gaseous Mo(NMe2)2, name: bis(dimethylamido)molybdenum | ωB97M-V without VV10//ωB97X-D3(BJ) (remark: not checked against measurements) | static electronic polarizability (α_xx + α_yy + α_zz)/3 19.4 Å3
gaseous WHF2, name: difluorohydridotungsten | ωB97M-V without VV10//ωB97X-D3(BJ) (remark: not checked against measurements; a ground state's spin is unsure) | static electronic polarizability (α_xx + α_yy + α_zz)/3 6.37 Å3
gaseous MgH(NEtMe), name: (ethylmethylamido)hydridomagnesium | ωB97M-V without VV10//ωB97X-D3(BJ) (remark: not checked against measurements) | static electronic polarizability (α_xx + α_yy + α_zz)/3 11.6 Å3
gaseous Si(NH2), name: amidosilicon | ωB97M-V without VV10//ωB97X-D3(BJ) (remark: not checked against measurements) | static electronic polarizability (α_xx + α_yy + α_zz)/3 7.21 Å3
gaseous CO, name: carbon monoxide | ωB97M-V without VV10//ωB97X-D3(BJ) (remark: not checked against measurements) | static electronic polarizability (α_xx + α_yy + α_zz)/3 1.97 Å3
gaseous BiH3, name: bismuth trihydride | ωB97M-V without VV10//ωB97X-D3(BJ) (remark: not checked against measurements) | static electronic polarizability (α_xx + α_yy + α_zz)/3 7.52 Å3
gaseous SeMe(SMe), name: (methanethiolato)(methyl)selenium | ωB97M-V without VV10//ωB97X-D3(BJ) (remark: not checked against measurements) | static electronic polarizability (α_xx + α_yy + α_zz)/3 11.6 Å3
gaseous Ir(allyl)(CO)2, name: (allyl)dicarbonyliridium | ωB97M-V without VV10//ωB97X-D3(BJ) (remark: not checked against measurements) | static electronic polarizability (α_xx + α_yy + α_zz)/3 15.4 Å3
gaseous Rh(OMe)3, name: trimethoxorhodium | ωB97M-V without VV10//ωB97X-D3(BJ) (remark: not checked against measurements) | static electronic polarizability (α_xx + α_yy + α_zz)/3 14.0 Å3
gaseous Ta(NEtMe)3, name: tris(ethylmethylamido)tantalum | ωB97M-V without VV10//ωB97X-D3(BJ) (remark: not checked against measurements) | static electronic polarizability (α_xx + α_yy + α_zz)/3 30.1 Å3
gaseous TiCl(NH3), name: amminechlorotitanium | ωB97M-V without VV10//ωB97X-D3(BJ) (remark: not checked against measurements; a ground state's spin is unsure) | static electronic polarizability (α_xx + α_yy + α_zz)/3 15.9 Å3
gaseous B(OH)3, name: trihydroxyborane | ωB97M-V without VV10//ωB97X-D3(BJ) (remark: not checked against measurements) | static electronic polarizability (α_xx + α_yy + α_zz)/3 4.18 Å3
gaseous HfEtCl, name: chloro(ethyl)hafnium | ωB97M-V without VV10//ωB97X-D3(BJ) (remark: not checked against measurements; the spin-orbit correction may lower a closed shell slightly too much) | static electronic polarizability (α_xx + α_yy + α_zz)/3 16.1 Å3
gaseous Al(nPr)Cl, name: chloro(propyl)aluminium | ωB97M-V without VV10//ωB97X-D3(BJ) (remark: not checked against measurements) | static electronic polarizability (α_xx + α_yy + α_zz)/3 13.2 Å3
gaseous SiCl(OMe)2, name: chlorodimethoxosilicon | ωB97M-V without VV10//ωB97X-D3(BJ) (remark: not checked against measurements) | static electronic polarizability (α_xx + α_yy + α_zz)/3 11.3 Å3
gaseous SnCl3, name: tin trichloride | ωB97M-V without VV10//ωB97X-D3(BJ) (remark: not checked against measurements) | static electronic polarizability (α_xx + α_yy + α_zz)/3 12.6 Å3
gaseous InH2Me, name: dihydrido(methyl)indium | ωB97M-V without VV10//ωB97X-D3(BJ) (remark: not checked against measurements) | static electronic polarizability (α_xx + α_yy + α_zz)/3 7.90 Å3
gaseous MoH2F, name: fluorodihydridomolybdenum | ωB97M-V without VV10//ωB97X-D3(BJ) (remark: not checked against measurements) | static electronic polarizability (α_xx + α_yy + α_zz)/3 6.89 Å3
gaseous GaH2(PH3), name: dihydrido(phosphine)gallium | ωB97M-V without VV10//ωB97X-D3(BJ) (remark: not checked against measurements) | static electronic polarizability (α_xx + α_yy + α_zz)/3 11.4 Å3
gaseous SeH(OiPr), name: hydrido(isopropoxo)selenium | ωB97M-V without VV10//ωB97X-D3(BJ) (remark: not checked against measurements) | static electronic polarizability (α_xx + α_yy + α_zz)/3 10.8 Å3
gaseous CHF2CH2, name: 2,2-difluoroethyl radical | ωB97M-V without VV10//ωB97X-D3(BJ) (remark: not checked against measurements) | static electronic polarizability (α_xx + α_yy + α_zz)/3 4.32 Å3
gaseous ZnH(NMe2), name: (dimethylamido)hydridozinc | ωB97M-V without VV10//ωB97X-D3(BJ) (remark: not checked against measurements) | static electronic polarizability (α_xx + α_yy + α_zz)/3 9.32 Å3
gaseous TiCl4(OMe2), name: tetrachloro(dimethyl ether)titanium | ωB97M-V without VV10//ωB97X-D3(BJ) (remark: not checked against measurements) | static electronic polarizability (α_xx + α_yy + α_zz)/3 18.8 Å3
gaseous Co(CO)(NO), name: carbonyl(nitrosyl)cobalt | ωB97M-V without VV10//ωB97X-D3(BJ) (remark: not checked against measurements; spin-contaminated) | static electronic polarizability (α_xx + α_yy + α_zz)/3 9.84 Å3
gaseous InH2(SMe), name: dihydrido(methanethiolato)indium | ωB97M-V without VV10//ωB97X-D3(BJ) (remark: not checked against measurements) | static electronic polarizability (α_xx + α_yy + α_zz)/3 11.2 Å3
gaseous IrO(OH)2, name: dihydroxooxoiridium | ωB97M-V without VV10//ωB97X-D3(BJ) (remark: not checked against measurements) | static electronic polarizability (α_xx + α_yy + α_zz)/3 7.41 Å3
gaseous GeCl3(dmae), name: trichloro(2-dimethylaminoethoxy)germane | ωB97M-V without VV10//ωB97X-D3(BJ) (remark: not checked against measurements) | static electronic polarizability (α_xx + α_yy + α_zz)/3 19.4 Å3
gaseous SI2, name: sulfur diiodide | ωB97M-V without VV10//ωB97X-D3(BJ) (remark: not checked against measurements) | static electronic polarizability (α_xx + α_yy + α_zz)/3 13.8 Å3
gaseous BaBr, name: barium monobromide | ωB97M-V without VV10//ωB97X-D3(BJ) (remark: not checked against measurements) | static electronic polarizability (α_xx + α_yy + α_zz)/3 38.7 Å3
gaseous SnCl3(NiPr2), name: trichloro(diisopropylamido)tin | ωB97M-V without VV10//ωB97X-D3(BJ) (remark: not checked against measurements) | static electronic polarizability (α_xx + α_yy + α_zz)/3 23.7 Å3
gaseous HfCl(OMe), name: chloro(methoxo)hafnium | ωB97M-V without VV10//ωB97X-D3(BJ) (remark: not checked against measurements; the spin-orbit correction may lower a closed shell slightly too much) | static electronic polarizability (α_xx + α_yy + α_zz)/3 14.4 Å3
gaseous Si(iBu)F3, name: trifluoro(isobutyl)silane | ωB97M-V without VV10//ωB97X-D3(BJ) (remark: not checked against measurements) | static electronic polarizability (α_xx + α_yy + α_zz)/3 10.7 Å3